DFT results

Crystal  Space group  Functional  Remark  Result
La2PtZn  Amm2  HSE06  -  lowest optical-branch frequency at the BZ center (negative for an imaginary mode) 60.61 cm^-1
CdK₂S₃SeSn  Cm  WC  -  effective mass of electrons 0.26 mₑ
CN₂Ta₂W  Pm  PBEsol  without LO-TO splitting  highest Γ-point phonon frequency 764 cm^-1
IrNa₄O₄  C2/m  r2SCAN  -  effective mass of electrons 1.99 mₑ